ordered Mg0.5Zn0.5S0.5Se0.25Te0.25 (P1), periodic 2/2 multilayer
functional: GGA-PBE
volume per atom: 25 A^3/atom

YScAl2N4 (Cm)
functional: r²SCAN
calculated energy gap: 1.5 eV

NbS3TeW (P3m1), periodic 2/2 multilayer
functional: rev-vdW-DF2
volume per atom: 20 A^3/atom

ordered Ga0.75Al0.25P0.5Sb0.25As0.25 (Cm), periodic 1/1 multilayer
functional: r²SCAN
average distance between Sb and its 4 nearest neighbours: 2.572 angstrom
average distance between As and its 4 nearest neighbours: 2.464 angstrom

Cd2TeSe (P3m1)
functional: GGA-PBEsol
ΔHf: -0.4 eV atom⁻¹

MgS3Si, two-dimensional structure, two stacked monolayers, same orientation, sulfur above deeper-lying sulfur
functional: rev-vdW-DF2
remark: doubtful
work function: 5.1 eV

InGaSe2, sheet, two layers, parallel, Se over Se
functional: PBE+D3(BJ)
remark: doubtful
ionization potential (IP): 5.8 eV

Bi2FeRuO6 (R3), 1 + 1 superlattice
functional: PBE+U
N(E) within ~0.4 eV of EF: 0.368 states/eV per atom
DOS spin polarization near EF: -59.15 %
maximum spin magnetic moment on a single atom: 4.084 μ_B

InS (indium monosulfide), two-dimensional structure, bilayer, 180° twist, S on top of In
functional: r2SCAN+rVV10
electron affinity χ: 4.5 eV

BiSbSe3, sheet, two layers, turned 180°, Se over Sb
functional: rev-vdW-DF2
electron affinity χ: 5.2 eV

NbS3Se2Ta2Te3W (P3m1), periodic 1/1 multilayer
functional: vdW-DF
N(E) within ~0.4 eV of EF: 0.607 states/eV per atom

CoGe4Ni (P4/mmm)
functional: PET-OMat-S (machine-learned potential)
elastic stiffness constant C44: 32.18 GPa
frequency of the highest optical mode at Γ in the computed cell: 244.9 1/cm

CdCl2 (cadmium(II) chloride), two-dimensional structure
functional: PBE+D3(BJ)
electron affinity χ: 4.0 eV

ordered ScGa0.5Al0.5O3 (R3)
functional: GGA-PBE
volume per atom: 11 A^3/atom

MoSSe, two-dimensional structure, bilayer, parallel stacking, Se over Mo
functional: PBE+D3(BJ)
lattice constant a: 3.216 angstrom
mean nearest-neighbour (NN) spacing: 2.446 angstrom
vertical distance between the top and bottom atoms: 9.462 angstrom
spacing d between monolayer centers in the bilayer: 6.220 angstrom

ordered In0.5Ga0.5Sb (P-4m2), periodic 3/3 multilayer
functional: PET-OMat-S (machine-learned potential)
volume per atom: 33 A^3/atom